Calculations on the reaction HfCl4 → HfCl3* + Cl* (opening one of the surface's Si-Si bonds) on Cl-passivated Si(100)-2×1 with each dimer atom bonded to one Cl (in-plane cell area 1.18 nm²) with r2SCAN+rVV10 (remark: this method missed its lab check on barriers; a higher saddle may lie on the way; a lower path may exist; the saddle covers only part of the step) yield an activation barrier (from the adsorbed state) of 2.34 eV and a transition-state energy (relative to the separated reactants) of 2.00 eV.
Calculations on the reaction BuSH → SBu* + H* (by S-H scission; BuSH = butanethiol) on bare Rh(111) surface (in-plane cell area 0.99 nm²) with RPBE//r2SCAN+rVV10 (remark: r2SCAN+rVV10 missed its lab check on barriers; its electronic state is in doubt; r2SCAN+rVV10's magnetism here may be an artefact) yield an activation barrier (from the adsorbed state) of 0.29 eV and a transition-state energy (relative to the separated reactants) of -0.02 eV.
Calculations on the reaction O-H* + SiMe(NMe2)3 → O-SiMe(NMe2)2* + HNMe2 (SiMe(NMe2)3 = tris(dimethylamino)(methyl)silane) on amorphous SiO<sub>2</sub> with 4.1 OH/nm² (in-plane cell area 1.45 nm²) with HSE06-D3(BJ)//r2SCAN+rVV10 (remark: r2SCAN+rVV10 missed its lab check on barriers; one patch of a glass that a learned potential made; the slab has a lower form) yield an activation barrier (from the adsorbed state) of 0.81 eV, a transition-state energy (relative to the separated reactants) of -0.46 eV and a largest barrier from a minimum on the path itself of 1.01 eV.
Calculations on the etch step CH3Cl(g) → CH3 (on 1 O) + Cl (on 1 Ti) (CH3Cl breaking its C-Cl bond) on pristine tetragonal SrTiO<sub>3</sub>(001) with TiO<sub>2</sub> termination (1.21 nm² slab cell) with ωB97M-V//r2SCAN+rVV10 (remark: not checked against measurements) yield an activation barrier (from the adsorbed state) of 1.54 eV, a transition-state energy (relative to the separated reactants) of 0.87 eV and a reverse barrier of 2.39 eV.
Calculations on the reaction C4H7O2* → C4H7O* + O* at a full inhibitor layer of butanoic acid (bound by nPrCOOH → C4H7O2* + ½ H2; 6.3 per nm²) on bare Ru(0001) surface (in-plane cell area 1.57 nm²) with rev-vdW-DF2//r2SCAN+rVV10 (remark: r2SCAN+rVV10 missed its lab check on layers' densities and losses) yield an activation barrier of 1.34 eV.
With rev-vdW-DF2//r2SCAN+rVV10, we obtain for the reaction SiH4(g) → SiH3* + H* (dissociative adsorption) at the two atoms of one dimer (bare Ge and bare Ge) on otherwise H-covered Ge(001)-2×1 (2.56 nm² cell) (remark: r2SCAN+rVV10 missed its lab check on barriers) an activation barrier (from the adsorbed state) of 0.67 eV, a transition-state energy (relative to the separated reactants) of 0.38 eV, a reverse barrier of 1.68 eV and an overall barrier (largest rise from any state to a later one) of 0.67 eV.
Calculations on the ligand transfer F* + SiCl2(CH3)2 → Cl* + SiFCl(CH3)2, which hands Cl to a top Zr atom (originally bonded to 5 F and 3 O) on fluorinated monoclinic ZrO2(-111), with 18.0 F per nm² (1.33 nm² cell) with RPBE//r2SCAN+rVV10 (remark: r2SCAN+rVV10 missed its lab check on barriers; the starting site has a lower form; the surface is metastable, as it has a lower form) yield an activation barrier (from the adsorbed state) of 1.41 eV, a transition-state energy (relative to the separated reactants) of 1.71 eV and a reverse barrier (from the adsorbed products) of 0.71 eV.
With r2SCAN+rVV10, we obtain for the reaction HCOOH → O2CH* + H* (by O-H scission, with the H going to the surface's N) on clean TiN (100) facet (in-plane cell area 1.16 nm²) (remark: this method missed its lab check on barriers) an activation barrier (from the adsorbed state) of 0.00 eV and a transition-state energy (relative to the separated reactants) of -1.17 eV.